First-principles data

We ran PBEsol on HSE06 geometries on substitutional silicon on the hafnium site adjacent to substitutional silicon on the hafnium site in HZO [Pc] (polar orthorhombic phase, Hf and Zr in alternate (001) planes, charge +1, spin 1/2, about C1 symmetry, nucleus: Si with 4 O at 1.64 to 1.67 Å, part of the defect, 2.88 Å from the atom with the most spin) (remark: a lower, rearranged state exists; the isotropic part lacks core polarization) and found that its isotropic ²⁹Si hyperfine coupling a is 3.43 MHz and its axial ²⁹Si hyperfine coupling b (A∥ = a + 2b) is -0.37 MHz.

When the aqueous cleavage of the Al-O bond of [Al(OH)3-OSi(OH)3]⁻ (a cluster model of a silicate of Al) by H2O2 (keeping its O-O bond) (3 further explicit waters, etchant at 1 mol/L, a path on which the metal first binds the new group) is calculated with ωB97M-V/SMD//B3LYP-D4 (remark: this method missed its lab check; the change with temperature is unreliable; the metal has fewer neighbors than in many solids, so may react far more easily than its film; the metal may hold too few waters; ωB97M-V's barriers on metals are below measured ones; forms with a further bridge, which can be much lower, were left out), the log10 of the Eyring rate per bond in s⁻¹ (80 °C, 1 mol/L of etchant) is 0.2.